Simulation summary

r2SCAN+rVV10 run on clean hexagonal La2O3(0001), B atom (in B2H6; bonded to 3 H, and to O of the surface) of reacted B2H6 (rearranged), adsorbate coverage of 0.83 per nm² (remark: other products may be lower) finished: shortest bond length B-H = 1.23 Å, longest bond length B-H = 1.34 Å, bond length B-O (to the surface) = 1.43 Å, height above the adsorbate-free surface's top heavy atom = 1.5 Å